1. N2H4(a) → NH2NH(a) + H(a) on the Mo(110) facet: harmonic transition-state theory on r2SCAN+rVV10//rev-vdW-DF2 (remark: the same calculation in rev-vdW-DF2 missed its lab check on barriers) log10 of the forward rate constant in s⁻¹ (200 °C) 8.1, log10 of the forward rate constant in s⁻¹ (300 °C) 8.9, log10 of the forward rate constant in s⁻¹ (400 °C) 9.5, log10 of the backward rate constant in s⁻¹ (300 °C, per site at unit coverages) -3.5, log10 of the reaction probability per collision from the gas (300 °C) 0.0
2. HiPr-amd adsorbed on Co(0001), HiPr-amd: N,N'-diisopropylacetamidine: r2SCAN+rVV10//rev-vdW-DF2 (remark: the same calculation in rev-vdW-DF2 missed its lab check on binding energies) harmonic free energy of adsorption at 10 Pa (200 °C) 0.02 eV, harmonic free energy of adsorption at 10 Pa (300 °C) 0.36 eV, harmonic free energy of adsorption at 10 Pa (400 °C) 0.69 eV
3. Pd2Si (P-62m), N trapped at a vacancy of Pd, the lowest of the inequivalent Pd sites, N next to 2 Si: r²SCAN shortest N-Si distance 1.74 Å, distance of N from the nearest ideal Pd site (a vacated one) 1.75 Å
4. monoclinic (P21/c) Hf0.5Zr0.5O2 with Ga on 12.5% of the cation sites and compensating vacancies on 3.12% of the O sites, clamped to the polar phase's (111) plane at 0% biaxial strain, in its own lowest orientation, one quasi-random Hf14Zr14Ga4O62 cell: r²SCAN (remark: not checked against measurements; the monoclinic phase is strongly distorted) shortest edge of the pseudocubic cell 5.074 Å, middle edge of the pseudocubic cell 5.157 Å, longest edge of the pseudocubic cell 5.396 Å
5. Ge dangling bond back-bonded to two Ge and one O near the Al2O3/Ge(001) interface, 0.9 Å into the Ge from interface 1, the upper (001) face of Ge against Al2O3, total charge 0, reaction: Ge• + H2 → Ge-H + H: r²SCAN (remark: one path at one site in one model; the released atom ends up bonded, not free; not checked against measurements) forward barrier 0.64 eV
6. gaseous ZrCl2(OEt), name: dichloro(ethoxo)zirconium: CCSD(T)//ωB97X-D3(BJ) (remark: not checked against measurements) vertical ionization energy 7.30 eV, adiabatic ionization energy 7.08 eV, vertical electron affinity 0.95 eV, adiabatic electron affinity 1.02 eV, anion vertical detachment energy 1.07 eV
7. an In dangling bond (backed by two As and one O) near the interface of HfO2 on In-terminated InAs(001), 0.3 Å into the InAs from interface 1, the upper cation-terminated (001) face of InAs against HfO2, total charge +1, reaction: In-H + H on an anion → bare In + H2: r²SCAN (remark: one path at one site in one model; only H's modes are counted; not checked against measurements) zero-point correction to the forward barrier (with hydrogen) -0.102 eV, zero-point correction to the forward barrier (with deuterium) -0.072 eV, zero-point correction to the reverse barrier (with hydrogen) -0.018 eV, zero-point correction to the reverse barrier (with deuterium) -0.012 eV, zero-point correction to the reaction energy (with hydrogen) -0.085 eV, zero-point correction to the reaction energy (with deuterium) -0.060 eV
8. conversion of Rh(acac)(CO) to RhH(acac)(NH2)(CO) by vapor-phase oxidative addition of NH3, acac: acetylacetonate: ωB97X-D3(BJ) (remark: a species has a lower, rearranged form) reaction entropy at 298 K and 1 bar -150.8 J/(mol K), zero-point contribution to the reaction enthalpy 1.8 kJ/mol